Computed values

| Crystal | Space group | System | Method | Remark | Result |
|---|---|---|---|---|---|
| orthorhombic Ga5Sb2AsS3 | Pmm2, No. 25 | - | PET-OMAD-S (machine-learned potential) | - | bulk modulus B 36 GPa |
| monoclinic Ta2HgBr6 | C2/m, No. 12 | - | vdW-DF-cx | - | calculated energy band gap 0.00 eV |
| Be6CdHgS8 | F-43m | - | r²SCAN | - | strong-absorption onset (α = 10 μm⁻¹) 3.826 eV; spectral reflectance at 589 nm 18.47 %; refractive index n (λ = 589 nm) 2.507; extinction coefficient at 589 nm 0.000; refractive index n (λ = 193 nm) 3.520; extinction coefficient at 193 nm 1.348 |
| orthorhombic YMnFeSi2 | F222, No. 22 | under an applied pressure of 12 GPa | PET-OMat-S (machine-learned potential) | - | atomic volume 14.2 Å^3/atom |
| Ni2PdIn4 | R-3m | - | PBEsol | - | lowest q = 0 optical phonon frequency ν_opt (minus sign if imaginary) 85.44 cm^-1 |
| triclinic Nb2MoWS6Se2 | P1, No. 1 | (001) plane strained biaxially by -3% | HSE06+D3(BJ) | doubtful: the cells may differ in a second way, such as a distortion that only some of them made, so their differences needn't come from the stated change | calculated energy band gap 0.00 eV |
| brannerite-type CdV2O6 | C2/m, No. 12 | - | GW (G₀W₀@PBEsol) | - | calculated minimum vertical band gap 3.832 eV |
| monoclinic C5H10N2O2 | C2/c, No. 15 | - | LDA | doubtful: it includes the strain energy of another functional's geometry | ΔEf -0.37 eV/atom |
| cubic LiVPtZn | F-43m, No. 216 | at the lattice parameters of LiNbPtZn | N12 | - | GH 57.19 GPa; E_Hill 143.3 GPa; C11 135.7 GPa; C12 77.14 GPa; C44 89.34 GPa; ν_VRH 0.253 |
| rhombohedral SrLa2NbO6 | R-3, No. 148 | - | r²SCAN | - | density of electronic states g(E) within roughly 0.2 eV on either side of the Fermi level 0.489 states/eV per atom |
| Ag2In2GaSn3 | C222 | +2% biaxial strain in the (100) plane, other dimensions held | HSEsol | doubtful: it relaxed to a cell whose proportions differ from the given one's by over 8% | density of electronic states g(E) within roughly 0.2 eV on either side of the Fermi level 0.336 states/eV per atom; total energy per atom referenced to zero strain 6.773 meV atom⁻¹; mean in-plane stress σ∥ (positive = tensile) 2.346 GPa |
| TaTi2 | Fd-3m | - | MACE-MPA-0 (machine-learned potential) | - | ΔEf 0.23 eV/atom |